Simulation summary

r²SCAN+rVV10 gives a substrate-free Hf₀.₅Zr₀.₅O₂ film 6 cation layers thick, cut parallel to the (100) plane of the non-polar Pbcn crystal (indexed on a 4.9 × 5.7 × 5.2 Å cell, Hf and Zr in alternate planes, with 1 × (O replaced by 2 F) on each face per 30 Å² cell) (remark: not checked against measurements) a change from the bulk in the spacing between cation layers 1 and 2 (counted from the surface, mean of both faces) of -0.1 %, a change from the bulk in the spacing between cation layers 2 and 3 (counted from the surface, mean of both faces) of 0.2 % and a change from the bulk in the spacing between cation layers 3 and 4 (counted from the surface, mean of both faces) of -0.2 %.